Computed values

When the reaction N2H4* + Cl* → NH2NH* + HCl* on Rh(111) precovered with 4.0 Cl per nm² (1.01 nm² cell) is calculated with optB88-vdW//rev-vdW-DF2 (remark: the same calculation in rev-vdW-DF2 missed its lab check on clean surfaces' barriers), the reaction barrier referenced to the separately adsorbed reactants is 1.26 eV and the E$_{TS}$(covered) − E$_{TS}$(clean), both relative to the gas phase is 0.04 eV.
When reacted SiCl4 (split into Cl3Si (on Si) and Cl (on Si)) on bare Si(100), with buckled dimers (p(2×2)) (coverage 0.85 per nm²) is calculated with r²SCAN on r²SCAN+rVV10 geometries (remark: other products may be lower), the vacuum-level shift upon adsorption (vs. the adsorbate-free surface) is 0.23 eV.
When Ru(Me-amd)(CO)2 adsorbed on Ru(10-11) (Me-amd: N,N'-dimethylacetamidinate) is calculated with r²SCAN+rVV10//rev-vdW-DF2 (remark: the same calculation in rev-vdW-DF2 missed its lab check), the reaction energy of formation from solid ruthenium and the gases CH$_4$, NH$_3$, H$_2$O and H$_2$ is 5.17 eV.
We ran r²SCAN on an O atom (bonded to 3 In and 1 Zn at 2.13 to 2.19 Å) in non-crystalline In-Zn oxide of metal composition In:Zn = 5:1 (no defects, quench #2) (remark: such values missed their lab check; a learned potential made the glass) and found that its ¹⁷O QCC (C_Q) is 3.11 MHz and its η$_Q$ is 0.55.
When (ethylcyclopentadienyl)(pyrrolyl)ruthenium adsorbed on a full inhibitor layer of acetic acid (bound by AcOH + OH* → C2H3O2* + H2O; 0.7 per nm²) on methylated amorphous SiO$_2$ with 2.8 Si-CH$_3$/nm² and 1.4 OH/nm² (model of SiOCH) (slab cell with a surface area of 1.45 nm²) is calculated with HSE06-D3(BJ)//r²SCAN+rVV10 (remark: not checked against measurements; one patch of a glass that a learned potential made; the slab may have a lower form), the molecular ΔE$_{ads}$ (negative for binding) is -0.76 eV.
When an O atom (neighbours Ga at 1.81 Å (which has 3 O), In at 2.09 Å (6 O), In at 2.09 Å (5 O); 2.91 Å from the defect) at an O vacancy (charge +1; the missing O was bonded to 1 In, 1 Ga and 1 Zn; nearest metals Ga at 1.9 Å, In at 2.1 Å, Zn at 2.1 Å, Zn at 3.4 Å and Ga at 3.5 Å) in amorphous oxide with a metal composition of In:Ga:Zn = 1:2:1 is calculated with LAK on r²SCAN geometries (remark: a learned potential made the glass; this form is never the stable one in HSE06), the l = 0 component of the spin population in the atom's PAW augmentation sphere is 0.003 electrons and the p component of the local spin magnetization in the PAW sphere is 0.041 electrons.
When Ca-doped wurtzite ZnO with Ca on 50% of cation sites (zero stress, one Zn$_{24}$Ca$_{24}$O$_{48}$ SQS supercell, best unconstrained minimum-energy path found for switching 48 f.u.) is calculated with r²SCAN+rVV10, the transition-state cell volume normalized per cation site is 27.66 Å³, the (c/a)_TS is 1.313 and the calculated E$_g$ (at the transition state) is 2.29 eV.
We ran B2GP-PLYP-D3(BJ)//ωB97X-D3(BJ) on the gas-phase dissociative electron attachment e⁻ + WOCl4(AsH3) → WOCl4⁻ + AsH3 (remark: not checked against measurements) and found that its minimum energy thermochemically required for the reaction at 0 K is -2.99 eV.
When substitutional tungsten on the hafnium site in monoclinic HfO$_2$ [P2$_1$/c] (charge -2, spin 1, about C1 symmetry, nucleus: O with 2 Hf at 2.01 to 2.04 Å and 1 W at 2.05 Å, 2.05 Å from the atom with the most spin) is calculated with r²SCAN on HSE06 geometries (remark: this charge is never the stable one), the ¹⁷O C$_Q$ is 1.75 MHz and the site spin magnetisation (Voronoi-cell integration) is 0.098 electrons.
We ran LDA on polar orthorhombic (Pca21) ZrO2 with Al on 3.12% of the cation sites, Y on 3.12% of the cation sites and compensating vacancies on 1.56% of the O sites (stress-free, one quasi-random Zr30AlYO63 cell, single domain, axis 1 the long one and 3 along the polarization as counted from fluorite) (remark: not checked against measurements) and found that its piezo coefficient d33 is -3.6 pm/V, its piezo coefficient d31 is -0.8 pm/V, its piezo coefficient d32 is -2.8 pm/V, its piezo coefficient d15 is -1.3 pm/V, its piezo coefficient d24 is 11.4 pm/V and its substrate-clamped piezoelectric response d33,f along c is -4.81 pm/V.
When an O atom (neighbours Zn at 1.93 Å (which has 4 O), In at 2.10 Å (6 O), Zn at 2.11 Å (5 O), In at 2.16 Å (5 O)) in amorphous InGaZnO4 of low density (5.24 g/cm³) (defect-free, quenched sample 2, 1 eV broadening, energy scale calibrated to ZnO's measured peak) is calculated with r²SCAN with a full core hole (remark: not checked against measurements; a learned potential made the glass), the O K-edge absorption cross section at the 1st of 3 peaks is 0.99 Mb, the σ$_{abs}$ at O K-edge peak 2 of 3 is 0.89 Mb and the photoabsorption cross-section σ at the 3rd of 3 O K-edge peaks is 0.72 Mb.
When the reaction SiH3* → SiH3(g) (desorption of a radical) at a surface C atom on 4H-SiC(000$\bar{1}$), otherwise H-terminated (neighbouring C capped by H, 0.98 nm² simulation cell) is calculated with r²SCAN+rVV10 (remark: not checked against measurements), the desorption energy is 3.92 eV.
When a complex of substitutional boron on the silicon site and substitutional carbon on the nitrogen site in beta-Si$_3$N$_4$ [P6$_3$/m] (charge +1, spin 1/2, on the N site with 3 Si at a mean 1.73 Å, about C1 symmetry, nucleus: Si with 3 N at 1.72 to 1.73 Å and 1 C at 1.88 Å, 1.88 Å from the atom with the most spin) is calculated with r²SCAN on HSE06 geometries, the site spin magnetisation (Voronoi-cell integration) is 0.004 electrons.
We ran LAK on r²SCAN geometries on an O atom (neighbours Ga at 1.85 Å (which has 4 O), Ga at 1.85 Å (3 O), Zn at 1.98 Å (5 O); 3.0 Å from the defect) at an O vacancy (charge +1; the missing O was bonded to 1 Ga and 2 Zn; nearest metals Ga at 1.8 Å, Zn at 2.0 Å, Zn at 2.3 Å, Zn at 3.1 Å and Zn at 3.1 Å) in amorphous oxide with a metal composition of In:Ga:Zn = 1:1:4 (remark: not checked against measurements; a learned potential made the glass; this form is never the stable one in HSE06) and found that its isotropic ¹⁷O hyperfine constant a$_{iso}$ is -48.4 MHz, its ¹⁷O hyperfine coupling A$_{xx}$ (smallest-magnitude principal value) is -39.1 MHz, its ¹⁷O HFC tensor principal value of intermediate magnitude is -39.2 MHz and its largest-magnitude ¹⁷O A-tensor principal component is -66.7 MHz.
We ran RPBE//r²SCAN+rVV10 on the reaction BuNH2 → C4H10N* + H* (by C-H scission; BuNH2 = butylamine) on bare W(110) (1.13 nm² cell) (remark: r2SCAN+rVV10 missed its lab check on barriers) and found that its reaction barrier from the adsorbed state is 0.87 eV and its transition-state energy relative to the separated reactants is 0.40 eV.
When C$_2$H$_4$/Cu(111), clean surface (molecular adsorbate, areal density 1.14 nm⁻²) is calculated with r²SCAN+rVV10, the min. d(C–Cu), adsorbate C to surface Cu is 2.19 Å, the largest C-C bond length change upon adsorption is 0.052 Å and the largest change in d(C–H) from the free to the adsorbed molecule is 0.002 Å.